1. Cu4TeSe5 (Pmmn), Sb substituting for Se (next to 4 Cu), 1 in 20: HSE06 electronic DOS in a window of about ±0.4 eV centered on the Fermi energy 0.449 states/eV per atom
2. orthorhombic CuBiSF2 (Cmcm), (110) surface plane, 7.3 Å film: PBEsol conduction band minimum below the vacuum level 3.61 eV
3. trigonal BaIrGaO6 (P312): LDA electronic DOS in a window of about ±0.2 eV centered on the Fermi energy 0.618 states/eV per atom
4. monoclinic Au2Rh2Ge2Se5S3 (Cm): PBEsol energy of mixing ΔE_mix (reference states: AuRhGeS4 and AuRhGeSe4, both in space group Imma) 9.756 meV atom⁻¹
5. rhombohedral LaSb5O12 (R-3m), Sc-for-La substitution, 1 in 4: PBEsol substitution energy 2.41 eV
6. rhombohedral MgPb3S4 (R-3m), (11-20) surface plane, 4.0 Å film: LDA E_vac − E_VBM 5.31 eV
7. Ta2Ru (I4/mmm), (001) surface, 9.7 Å film: HSE06 E_vac − EF 4.25 eV
8. monoclinic Rb4Hg2O (C2/m), (010) surface plane, 10.7 Å film: r2SCAN E_vac − EF 1.92 eV
9. orthorhombic MnB4 (Pnnm), (010) surface plane, 10.7 Å film: PBEsol E_vac − EF 5.86 eV
10. orthorhombic CdSiPAs (I2_12_12_1), Bi-for-As substitution, 10% Bi: HSE06 computed maximum gap around the Fermi energy 1.694 eV, computed energy of the lowest unoccupied state relative to the highest occupied state 1.694 eV
11. trigonal LaScNi2Ga2 (P-3m1), (11-20) surface plane, 8.5 Å film: GAM electronic DOS in a window of about ±0.2 eV centered on the Fermi energy 1.062 states/eV per atom
12. orthorhombic Nb5Si3 (Fmmm), Li-for-Si substitution (site 2 of 3), 1 in 12: r²SCAN+rVV10 (remark: doubtful) substitution energy 2.73 eV
13. MgZn7O8 (R3m), Co substituting for Zn (site 4 of 7), 1 in 21: HSE06 (remark: doubtful: it includes the strain energy of another functional's geometry) substitution energy -0.10 eV
14. trigonal MgZnMo2N4 (P-3m1), P-for-N substitution (next to 3 Mg and 3 Mo), 1 in 16: r²SCAN+rVV10 substitution energy 3.50 eV
15. tetragonal Zn2SnSiAs4 (I-4): mTASK computed maximum gap around the Fermi energy 1.560 eV, computed energy of the lowest unoccupied state relative to the highest occupied state 1.560 eV
16. orthorhombic Y6Co2Zn (Immm): r²SCAN-L electronic DOS in a window of about ±0.4 eV centered on the Fermi energy 1.039 states/eV per atom
17. monoclinic ordered MoAs0.25P0.75 (Pm): HSEsol average volume per atom 14.4 Å³ per atom
18. cubic MgTe (F-43m), Au-for-Mg substitution, 1 in 27: mBEEF total magnetic moment per cell 0.999 μ_B, largest on-site spin moment 0.185 μ_B
19. orthorhombic MgCdZn2Te4 (Amm2), In-for-Zn substitution, 1 in 8: r2SCAN a 4.499 angstrom, unit-cell parameter b 8.963 angstrom, lattice constant c 12.79 angstrom, average distance from the impurity site to the 4 nearest atoms 2.942 angstrom, volumetric strain based on volume per atom 2.439 %
20. tetragonal Ti5Pt4Pd (P4/mmm), neutral Ti vacancy (site 2 of 3), 40-atom cell: r2SCAN electronic DOS in a window of about ±0.4 eV centered on the Fermi energy 0.987 states/eV per atom
21. hexagonal SrPt3Si2 (P6_3/mmc): PBEsol (remark: doubtful) electronic DOS in a window of about ±0.4 eV centered on the Fermi energy 0.416 states/eV per atom
22. tetragonal Cd2Hg5Te7 (I-4m2), neutral Cd vacancy, 28-atom cell: r²SCAN+D4 largest on-site spin moment 0.065 μ_B
23. hexagonal ordered Sc5Sb1.5As1.5 (P-62m), Ga-for-As substitution, 1 in 6: LDA (remark: doubtful: it includes the strain energy of another functional's geometry) substitution energy 1.43 eV
24. monoclinic Cu2SiS3 (Cc), In-for-Si substitution, 1 in 6: r²SCAN+rVV10 substitution energy 0.32 eV